DFT results

GGA-PBEsol predicts that Ni substituting for Rh in RhCo4Al5 [P4/mmm] (1 in 4) has an electronic DOS in a window of about ±0.4 eV centered on the Fermi energy of 0.497 states/eV per atom, a spin polarisation in the vicinity of the Fermi level of 2.91 %, a net magnetic moment of the simulation cell (spin only) of 0.667 μB and a highest spin magnetic moment among all atomic sites of 0.159 μB.
PBEsol+DMFT gives rhombohedral Sr2Bi2NiTe2O12 [No. 148] a maximum PM-phase persistent d-shell moment of 1.863 μB and a largest instantaneous d-shell magnetic moment of 1.902 μB.